gaseous IrH(PF3)2, name: hydridobis(trifluorophosphine)iridium
functional: ωB97M-V//ωB97X-D3(BJ)
Ir 5d AO contribution to the excess-electron MO (optimized anion): 30 %
Ir 6s AO contribution to the excess-electron MO (optimized anion): 16 %
P 3p AO contribution to the excess-electron MO (optimized anion): 15 %
P 3s AO contribution to the excess-electron MO (optimized anion): 15 %
F 2p AO contribution to the excess-electron MO (optimized anion): 6 %
H 1s AO contribution to the excess-electron MO (optimized anion): 5 %

gaseous Ir(chd), name: (1,3-cyclohexadiene)iridium
functional: ωB97M-V//ωB97X-D3(BJ)
Ir 5d AO contribution to the excess-electron MO (optimized anion): 51 %
C 2p AO contribution to the excess-electron MO (optimized anion): 35 %
fraction of the relaxed anion's excess-electron orbital outside the occupied free-atom shells: 12 %
root-mean-square (RMS) radius of the orbital occupied by the extra electron in the geometry-optimized anion: 1.9 Å